Within r2SCAN+D3(BJ), Al₂GaSe₃ in C2/m is found to have a formation enthalpy of -0.8 eV atom⁻¹.
Within r2SCAN+rVV10, SnGeO₂ in Pc is found to have a formation enthalpy of -1.4 eV atom⁻¹.
Within rVV10, a sheet of Bi2Sb2S3Te3 in Pm (1 layer) is found to have a formation enthalpy of -0.2 eV atom⁻¹.
In₂AlSe₃ in P1 was studied in rev-vdW-DF2, where its formation enthalpy equals -0.6 eV atom⁻¹.
Ti2Ga5 in P4/mbm was studied in DFT (PBEsol), where its formation enthalpy equals -0.4 eV atom⁻¹.
Within r2SCAN meta-GGA, KAsSeO₆ in P312 is found to have a formation enthalpy of -1.2 eV atom⁻¹.
AlZnNi₄Hf₂ in P3̄m1 was studied in PET-OMat-S (machine-learned potential), where its formation enthalpy equals -0.5 eV atom⁻¹.
Within OFR2, Co₄Sb₄Te₃S in P1 (remark: doubtful: it includes the strain energy of another functional's geometry) is found to have a formation enthalpy of -0.3 eV atom⁻¹.